Simulation summary

| crystal | case | method | remark | net s spin on the atom (in its PAW sphere) [electrons] | net p spin on the atom (in its PAW sphere) [electrons] | net d spin on the atom (in its PAW sphere) [electrons] |
|---|---|---|---|---|---|---|
| amorphous InGaZnO4 (cooled at 270 K/ps) | In atom (neighbours O at 2.05, 2.10, 2.21, 2.25 and 2.26 Å; nearest metal Ga at 3.01 Å; 4.67 Å from the defect) at an O vacancy holding one H (charge 0; as H on metal; the missing O was bonded to 1 In and 3 Zn; nearest metals Zn at 1.9 Å, Zn at 2.1 Å, Zn at 2.3 Å, In at 2.5 Å and Ga at 3.7 Å) | HSE06 on r2SCAN geometries | a learned potential made the glass; the structure isn't a minimum in HSE06; this form is never the stable one in HSE06 | 0.010 | 0.007 | 0.004 |